Computed values

r2SCAN with HSE06 band edges predicts that interstitial Ba in scheelite-type BaMoO4 (I41/a) (in the growth that favours it most) (remark: further charges may be stable) has a formation energy (EF = Eg/2) of 1.66 eV. HSE06 gives a Zn monovacancy (V_Zn) in defect chalcopyrite Ga2ZnS4 a (0/2+) defect level above the top of the valence band of 0.61 eV, a (0/2+) defect level below the bottom of the conduction band of 2.93 eV, a (2−/0) defect level above the top of the valence band of 1.23 eV and a (2−/0) defect level below the bottom of the conduction band of 2.31 eV. r2SCAN gives La2PtAg3 (Pmm2) a Pt-site Vzz of 27.3 ×10²¹ V/m² and an electric field gradient asymmetry η at the platinum nucleus of 0.62. r2SCAN+U+rVV10 predicts that Fe2HgBr8 (C2/m) has a Hg-site Vzz of 7.00 ×10²¹ V/m², an electric field gradient asymmetry η at the mercury nucleus of 0.54, a Hg NQCC (absolute value) of 65.5 MHz and a highest pure quadrupole resonance frequency of mercury of 34.3 MHz. r2SCAN + SOC gives hole carriers in Bi4Se5S (C2/m) (remark: The undoped crystal's own electrons and holes change the coefficient by 10 μV/K or more up to 10²⁰ per cm³ at 300 K, up to 10²¹ at 600 K and up to 10²¹ at 900 K, and the second set's often at heavier doping and lower temperature too. Those values, of which some even have their sign reversed, hang on the overlap, and on giving electrons and holes the same relaxation time. r2SCAN can close a real gap. HSE06 gives these bands a gap of 0.07 eV) a S (600 K, doping 1e+20 cm⁻³) of 2 μV K⁻¹. r2SCAN gives Ca6Ge2N (P2_1/c) an atomic volume of 26.0 Å3/atom. r2SCAN+rVV10 gives RhTe(10-11)/As2Se3(010) an interface dipole potential of 0.12 eV. HSE06 predicts that B vacancy in CuHg2BS4 (I-4) (remark: further charges may be stable) has a (+/3+) defect level above the top of the valence band of 0.07 eV, a (+/3+) defect level below the bottom of the conduction band of 1.19 eV, a (−/+) defect level above the top of the valence band of 0.54 eV, a (−/+) defect level below the bottom of the conduction band of 0.72 eV, a (3−/−) defect level above the top of the valence band of 0.89 eV and a (3−/−) defect level below the bottom of the conduction band of 0.36 eV.